First-principles data

According to HSE06, CrFeCoPb (#216) (remark: doubtful: the cells may be in different spin or electronic states, so their differences needn't come from the stated change) has a DOS near EF (about ±0.2 eV) of 0.251 states/eV per atom, a near-EF spin polarization of 53.95 % and a maximum atom-resolved spin moment of 3.702 μB. At the PBEsol level, HfNi4 (#87) (keeping the TaNi4 lattice) shows a DOS near EF (about ±0.2 eV) of 1.029 states/eV per atom. According to HSE06, ordered Ti0.75Zr0.25Ru (#47) (keeping the Ti3NbRu4 lattice) has a DOS near EF (about ±0.2 eV) of 0.177 states/eV per atom. At the OFR2 level, AgInSe2 (P3m1) shows a DOS near EF (about ±0.2 eV) of 0.177 states/eV per atom.